* SiC (space group No. 156), N replacing C (N(C)) (site 1 of 5), 1 in every 20 substituted: DFT-LDA substitution energy E_sub -0.89 eV
* scheelite-type SrMoO4 (space group No. 88), neutral O self-interstitial (O(i)), relative to the pure elements, supercell of 24 atoms: LAK (remark: doubtful: it includes the strain energy of another functional's geometry) energy of formation 1.42 eV
* Ni(111) surface, 8.1 Å thick film: DFT (PBE) density of states N(E) averaged over approximately EF ± 0.2 eV 1.806 states/eV per atom, degree of spin polarisation around EF -81.12 %, largest local spin magnetic moment μ_spin 0.671 μB
* TaNb2Ge6 (space group C222): PET-MAD-S 1.6 (machine-learned potential) G_VRH 115.9 GPa, isotropic Young's modulus in the Voigt–Reuss–Hill (VRH) scheme 272.2 GPa, largest normal-mode wavenumber at the simulation cell's Brillouin-zone center 252.9 cm-1, energy of mixing ΔE_mix (reference states: TaGe2 and NbGe2, both in space group P6222) 0.065 meV atom⁻¹
* As2Sb2Se3Te3, neutral As on the Se site (As(Se)) (next to 1 Sb) in a sheet, 30-atom supercell: DFT (PBE) thickness excluding van der Waals radii 4.092 Å, average outward displacement of the defect's nearest neighbors 0.007 Å, maximum host-atom displacement 0.229 Å
* L10 PdPt(101) surface (space group No. 123), 6.7 Å thick film: DFT (PBEsol) specific surface energy 1.83 J m⁻²
* tetragonal FeTe, two-dimensional crystal, 4-layer slab: PBE+D3(BJ) density of states N(E) averaged over approximately EF ± 0.2 eV 0.603 states/eV per atom, degree of spin polarisation around EF 15.26 %, largest local spin magnetic moment μ_spin 2.014 μB
* TiSiCSn (space group No. 156): DFT (PBE) density ρ 4.693 g/cc, nearest-neighbor distance averaged over all atoms 2.226 Å, unit-cell edge length a 3.366 Å, lattice constant c 14.91 Å, average bond length from Ti to its 3 closest atoms 2.651 Å
* Na2TaNbO6(11-20) surface (space group No. 148), 5.5 Å thick film: DFT (PBEsol) IP 6.04 eV
* Mg2SnZn9O12 (space group No. 157): DFT-LDA (remark: doubtful: it includes the strain energy of another functional's geometry) energy of mixing ΔE_mix (reference states: MgZn3O4 and SnZn3O4, both in space group P3m1) 13.13 meV atom⁻¹
* BaFe2PAs(100) surface (space group No. 107), 7.7 Å thick film: DFT (PBEsol) (remark: doubtful) WF 3.85 eV
* Cd5S3Se2(11-20) surface (space group No. 160), 6.3 Å thick film: DFT (PBEsol) specific surface energy 0.41 J m⁻²